HfO4Zr [Cmmm, No. 65] / PBE / theoretical band gap: 3.7 eV
Ba3CdInSb4 [Cm, No. 8] / RPBE / theoretical band gap: 0.0 eV
InGa5Se4S2, sheet / HSE06@PBE / theoretical band gap: 2.8 eV
Sc2AlN3 [Immm], (001) surface, 18.3 Å film / PBE / theoretical band gap: 0.6 eV
corundum-type In2O3 [R-3c], (0001) surface, 4.9 Å film / rVV10 / theoretical band gap: 1.0 eV; vs expt.: bulk In2O3 (corundum (α), R-3c): optical gap 3.7 eV
Al3Ga2InN6 [P31m, No. 157] / HSE06@PBE / theoretical band gap: 3.4 eV
NaCrSe2 [R-3m] / PBEsol0 / theoretical band gap: 2.0 eV
C3NbTa2 [Immm, No. 71], (0 1 0) facet, slab thickness = 4.4 Å / LDA / theoretical band gap: 0.0 eV